HF2⁻ attack on an AlF2(H2O)-NHAl(OH)2(H2O) cluster representing AlN with Al–N bond rupture in aqueous medium, 3 further explicit waters, etchant at 1 mol/L, a path on which the metal first binds the new group | ωB97M-V/SMD//B3LYP-D4 (remark: this method missed its lab check; includes the metal's uptake of water; the metal may hold too few waters; forms with a further bridge, which can be much lower, were left out) | Gibbs free energy of the product complex relative to the separated reactants at 25 °C -102.2 kJ/mol
bare Cu2O (111) substrate, C atom (in C4H10AlO; bonded to 3 H and C) of reacted AlMe2(OiPr) (split into C4H10AlO (on Cu and O) and CH3 (on O)), coverage 0.81 per nm² | PBEsol ΔSCF on r2SCAN+rVV10 geometries (remark: not checked against measurements; another termination may be more stable; the surface is metastable, as it has a lower form; includes a rearrangement of the slab; other products may be lower) | chemical shift of the C 1s binding energy against C with 3 H and one C as neighbours in the free AlMe2(OiPr) molecule -0.23 eV
amorphous oxide with a metal composition of In:Ga:Zn = 4:1:1, O atom (bonded to 3 In and 1 Zn; 3.76 Å from the defect) at interstitial H (charge -1; as H on metal; nearest metals In at 1.8 Å, In at 3.1 Å, In at 3.4 Å, In at 3.5 Å and In at 3.5 Å) | DFT-r2SCAN (remark: such values missed their lab check; a learned potential made the glass; usually not the lowest form at this charge) | electric quadrupole coupling constant C_Q of the O-17 nucleus -2.95 MHz | asymmetry parameter η of the electric field gradient tensor 0.53
second transition state in the aqueous cleavage of the Si-O bond of Si(OH)2F-OH by H2F3⁻, 3 further explicit waters, etchant at 1 mol/L, associative path; at this point: 3 H transfers | ωB97M-V/SMD//B3LYP-D4 | Wiberg index of the scissile Si–O bond to the leaving group 0.58 | charge of the central Si in Knizia's intrinsic atomic orbital scheme 1.97 e | IAO atomic charge on the departing O atom -0.78 e
wurtzite AlN (space group P63mc), Pd on Al's site, charge -1, spin 1, about Cs symmetry, nucleus: Pd with 4 N at 2.13 to 2.16 Å, part of the defect and with the most spin | r2SCAN on HSE06 geometries (remark: transition-metal guests' couplings missed their lab check; the orbital term is left out, and may be large) | A_iso(¹⁰⁵Pd) 69.4 MHz | b(¹⁰⁵Pd) [A∥ = a + 2b] -9.66 MHz
aqueous cleavage of the Si-O bond of Si(OSiH3)(OH)2-OH (a cluster model of SiO2) by OH⁻, 3 further explicit waters, etchant at 1 mol/L, associative path | LC-ωPBE-D3(BJ)/SMD//B3LYP-D4 (remark: this method missed its lab check) | complexation free energy at 25 °C (reactant complex minus separated reactants) -11.8 kJ/mol | ΔG_TS1 relative to the sum of the isolated reactants (Si–O bond making, T = 25 °C) 44.2 kJ/mol | ΔG of the adduct intermediate with respect to the separate reactants at 25 °C 12.2 kJ/mol | ΔG(separated reactants → TS2) for Si–O bond cleavage with transfer of hydrogen at 25 °C 46.5 kJ/mol | Gibbs free energy of the product complex relative to the separated reactants at 25 °C -11.8 kJ/mol
amorphous In-Ga-Zn oxide (In:Ga:Zn = 2:1:3), O atom (bonded to 1 In and 2 Zn; 3.57 Å from the defect) at an O vacancy holding one H (charge -1; as H on metal; the missing O was bonded to 2 In and 2 Zn; nearest metals Zn at 1.5 Å, In at 1.7 Å, Zn at 2.1 Å, In at 2.5 Å and In at 3.5 Å) | DFT-r2SCAN (remark: not checked against measurements; a learned potential made the glass; it may ionize in a larger cell; metals trap two of the electrons, and in HSE06 such forms are almost never as stable as charge +1; without the cell's charged background, about 0.2 eV higher per unit of positive charge; with the core hole its sign may differ) | O 1s BE shift (initial state only) vs. mean O BE of the defect-free film -0.73 eV | initial-state ΔBE(O 1s) vs. the same atom without the defect -0.07 eV
a-InGaZnO4 surface at a coverage of 6.9 OH/nm², band of the O-H stretch of hydrogen-bonded OH bonded to Ga and In (one mode per cell) at the reacting site before the step O-SiH2(NHtBu)* + H2O → O-SiH2(OH)* + tBuNH2 (earlier: SiH2(NHtBu)2 binds at O-H and loses NHtBu as tBuNH2), 1.2 nm² cell | rev-vdW-DF2 (remark: one small patch, and a learned potential made the glass) | ⟨d⟩ of the stretching bonds 1.007 Å
W_Ga near the a-HfO2/a-InGaZnO4 interface, 1.4 Å into the amorphous InGaZnO4 from interface 1 | HISS (remark: one site in one model; one charge is only metastable; the glass itself may hold the carrier; includes a wider rearrangement of the stack) | ε(+3/+2) − E_VBM, a-InGaZnO4 3.94 eV
amorphous In-Zn-O with In:Zn = 5:1, O atom (bonded to 4 In; to 3 In without the defect; 3.06 Å from the defect) at an O vacancy (charge +2; the missing O was bonded to 4 In; nearest metals In at 1.8 Å, In at 2.4 Å, In at 2.9 Å, In at 3.0 Å and Zn at 3.2 Å) | LAK on r2SCAN geometries (remark: such values missed their lab check; a learned potential made the glass) | electric quadrupole coupling constant C_Q of the O-17 nucleus -2.23 MHz
amorphous oxide with a metal composition of In:Ga:Zn = 5:1:6, metal atom (of those within 4 Å) whose 1s level changes most at interstitial H (charge +1) | HSE06 on r2SCAN geometries (remark: such values missed their lab check, which had only other elements; a learned potential made the glass; some sites include a lasting rearrangement of the glass) | mean absolute ¹¹⁵In NQCC (C_Q) for 13 sites occupied by In 237 MHz | min. absolute ¹¹⁵In QCC (C_Q, 13 In sites) 134 MHz | maximum magnitude of the ¹¹⁵In quadrupolar coupling constant C_Q over 13 In sites 362 MHz | site-to-site variation in the absolute ¹¹⁵In quadrupole coupling constant C_Q (1σ, 13 indium sites) 67 MHz
gas-phase dissociation CoCp(OH2) → CoCp + H2O | CCSD(T)//ωB97X-D3(BJ) (remark: not checked against measurements; some of this molecule's thresholds have a large triples correction) | 0 K bond dissociation energy 0.90 eV
amorphous Ga-Zn oxide (Ga:Zn = 5:1), Ga atom (bonded to 4 O; 3.67 Å from the defect) at an O vacancy (charge 0; the missing O was bonded to 3 Ga; nearest metals Ga at 1.5 Å, Ga at 1.7 Å, Ga at 2.4 Å, Ga at 3.1 Å and Ga at 3.4 Å) | DFT-r2SCAN (remark: such values missed their lab check; a learned potential made the glass) | NQCC C_Q for Ga-71 7.7 MHz | asymmetry parameter η of the electric field gradient tensor 0.84
amorphous Ga-Zn-O with Ga:Zn = 2:1, O atom (bonded to 2 Ga and 1 Zn at 1.86 to 1.95 Å) (the higher in coupling of 2 such), defect-free, quenched sample 5 | r2SCAN with semicore states (remark: such values missed their lab check; a learned potential made the glass) | electric quadrupole coupling constant C_Q of the O-17 nucleus 5.87 MHz
ZnO (P63mc) with B on 1.39% of the Zn sites (5.9×10²⁰ cm⁻³), periodic array of neutral dopants, at the undoped r2SCAN lattice, no spin-orbit coupling | LAK on r2SCAN geometries (remark: not checked against measurements) | EF − EC (rigid-band approximation, undoped host at the same electron concentration) 0.835 eV | D(EF) for rigid bands of the pure host at matched electron density 1.4e+21 per eV per cm³
α-alumina, complex formed by Cu at an interstitial site and a Ga-for-Al substitution, charge 0, spin 1/2, about C3 symmetry, nucleus: O with 4 Al at 1.81 to 1.99 Å, 4.33 Å from the atom with the most spin, mean of 3 alike | r2SCAN on HSE06 geometries (remark: this charge is never the stable one) | integrated spin magnetization in the atom's Voronoi volume 0.005 electrons
the aqueous cleavage of the Si-O bond of Si(OH)3-OB(OH)3⁻ (a cluster model of borosilicate glass) by HF with HCl, 3 further explicit waters, etchant at 1 mol/L, its parts already together, associative path | ωB97M-V/C-PCM//B3LYP-D4 (remark: this method missed its lab check) | G_rel of the 4th intermediate (adduct, 25 °C, separated reactants as reference) -43.1 kJ/mol | Gibbs free energy of the fifth transition state (Si–O bond cleavage) relative to the separated reactants at 25 °C -41.8 kJ/mol | Gibbs free energy of the product complex relative to the separated reactants at 25 °C -71.2 kJ/mol
α-quartz silica, complex formed by an O vacancy and a C-for-Si substitution, net spin 1 μB at charge +1 and 0 μB at charge 0, in a metastable form at charge +1 | HISS (remark: one charge is never the lowest (negative U); one vibration describes it poorly; from an extrapolated curve; such barriers missed their lab check, and real ones can be far lower) | classical hole trapping barrier from configuration-coordinate potential energy curves, defect charge 0 before capture 0.01 eV
OH⁻ attack on a GeH2(SiH3)-SiH3 cluster representing SiGe with Ge–Si bond rupture in aqueous medium, 4 further explicit waters, etchant at 1 mol/L, an alternative to the lowest path found, associative path | ωB97M-V/C-PCM//B3LYP-D4 (remark: this method missed its lab check; ωB97M-V's barriers for Ge and SiGe are far above those from measured etch rates) | Gibbs energy of activation at 25 °C taken as the largest increase from the reactants or any preceding minimum 136.9 kJ/mol
the aqueous cleavage of the W-O bond of WO2(OH)-OWO2OH (a cluster model of WO3) by water, 2 further explicit waters, in pure water, hydrolysis | r2SCAN-D4/SMD//B3LYP-D4 (remark: this method missed its lab check; the change with temperature is unreliable; rough, as its top isn't a saddle; the metal has fewer neighbors than in many solids, so may react far more easily than its film; the metal may hold too few waters; ωB97M-V's barriers on metals are below measured ones; forms with a further bridge, which can be much lower, were left out) | log10 of the Eyring rate constant per bond (s⁻¹) in pure water at 80 °C 9.7 | log10 of the Eyring rate constant per bond (s⁻¹) in pure water at 160 °C 10.2
gas-phase dissociation Zr(NHMe)(NMe2)3⁻ → Zr(NMe2)3⁻ + NHMe | ωB97M-V//ωB97X-D3(BJ) (remark: not checked against measurements; the ion is at best metastable) | dissociation energy (T = 0 K) 3.49 eV
hydroxylated monoclinic HfO2(-111), with 2.3 terminal OH and 2.3 bridging OH per nm², surface Hf atom (bonded to 6 O, and to O of the adsorbate; 1.9 Å below the adsorbate-free surface's top heavy atom; one of 4 alike) beside intact adsorbed Cr(CO)6, coverage 0.76 per nm² | PBEsol ΔSCF on r2SCAN+rVV10 geometries (remark: its lab check passed, but had no case like this; its calibration, in a metal, may not carry over; a bond of the surface opens; less sure, as electrons probably drifted into a level that the hole pulls down; less sure for a transition metal in a compound) | Hf 4f7/2 binding energy (referenced to the vacuum level of the adsorbate-free surface, calibrated to one measured line) 21.06 eV
2H-MoS2 (space group P63/mmc), Ti on Mo's site, net spin 1 μB at charge -1 and 0 μB at charge -2 | DD-r2SCAN (remark: an unsure charge correction) | mass-weighted lattice relaxation ΔQ between the -1 and -2 charge states 0.41 amu^½ Å | maximum atomic displacement between charge states -1 and -2 0.02 Å
Mg substituting for Al at the Σ11 (113)[1-10] symmetric tilt grain boundary in L12 Al3Sc, 0.9 solute atoms per nm² | DFT-PBEsol (remark: not checked against measurements) | E_seg (best site, relative to the matching site in bulk Al3Sc, negative if bound) -0.14 eV
ruthenium aluminide (space group Pm-3m), solute Hf atoms, rich limits set by the pure elements or spontaneous vacancies, ignoring other compounds | RPBE on r2SCAN geometries (remark: the same calculation in r2SCAN missed its lab check; this route is in doubt) | equilibrium activation energy for diffusion by the Ru vacancy mechanism, relative to its most stable site (Ru-rich limit) 5.48 eV | activation energy for Al-vacancy-mediated diffusion at equilibrium under Ru-rich conditions, referenced to the most stable site 5.36 eV | activation energy for Ru-vacancy-mediated diffusion at equilibrium under Al-rich conditions, referenced to the most stable site 2.37 eV | equilibrium activation energy for diffusion by the Al vacancy mechanism, relative to its most stable site (Al-rich limit) 7.32 eV
scandium diffusion along the (11-22)[1-100] symmetric tilt grain boundary in hexagonal close-packed ruthenium | DFT-r2SCAN (remark: this method missed its lab check) | Sc_Ru–V_Ru pair migration barrier along [1-100] 2.66 eV | Sc_Ru–V_Ru pair migration barrier along [11-2-3] 2.09 eV
bare TiN (100) substrate, Al atom (in C4H10Al; bonded to 2 C, and to N and Ti of the surface) of the adsorbed product of the step AlEt3 → AlEt2* + Et*, coverage 0.86 per nm² | r2SCAN ΔSCF on r2SCAN+rVV10 geometries (remark: its lab check passed, but had no case like this; its calibration, in a metal, may not carry over; the product may have lower forms) | Al 2p3/2 core-level binding energy relative to EF (calibrated against one experimental peak) 72.46 eV
Int2 (Si(OSiH3)(OH)2-OSiH3 + H3PO4, Si–O cleavage, SiO2 cluster model, aq.), 6 further explicit waters, etchant at 1 mol/L, associative path; at this point: adduct | ωB97M-V/SMD//B3LYP-D4 | Wiberg index of the scissile Si–O bond to the leaving group 0.37 | charge of the central Si in Knizia's intrinsic atomic orbital scheme 1.87 e | IAO atomic charge on the departing O atom -0.83 e
the aqueous cleavage of the Si-O bond of Si(OSiH3)F2-OSiH3 (a cluster model of SiO2) by OH⁻, 4 further explicit waters, etchant at 1 mol/L, associative path | ωB97M-V/SMD//B3LYP-D4 (remark: this method missed its lab check) | Gibbs energy of activation at 25 °C taken as the largest increase from the reactants or any preceding minimum 67.5 kJ/mol | log10 of the per-bond transition state theory rate in s⁻¹ at 25 °C in 1 M etchant 1.0
CH2OH on Ir(111) at an initial Cp coverage of 1.9 nm⁻², 1.61 nm² cell | rev-vdW-DF2 (remark: this method missed its lab check on clean surfaces; the layer has a lower arrangement that the search missed; the clean surface's cell may differ in width) | change in adsorbate binding energy from the clean surface (positive = weakened, negative = strengthened) 0.16 eV
4H-silicon carbide, complex formed by a Si vacancy and a Mg-for-Si substitution, on the quasi-cubic site of Si and the quasi-cubic site of Si, net spin 0 μB at charge 0 and 1 μB at charge -1, in a metastable form at charge -1 | HISS + one-dimensional multiphonon theory with HSE06 coupling (remark: the same atoms are lower as another defect; the spin is unsure; may be a broken-symmetry spin state; from an extrapolated curve; other routes probably dominate; such values missed their lab check badly, and real capture can be far faster) | direct multiphonon hole capture cross-section at 300 K, charge state -1 4.3e-22 cm²
reaction SiH3N(CH3)2* → SiH2N(CH3)2* + H* on Si-terminated CoSi2(111) precovered with 3.6 CO per nm², 1.12 nm² cell | r2SCAN+rVV10//rev-vdW-DF2 (remark: the same calculation in rev-vdW-DF2 missed its lab check on clean surfaces' barriers; any barrier to entering the layer is left out) | ETS − E(gas-phase reactant) -0.56 eV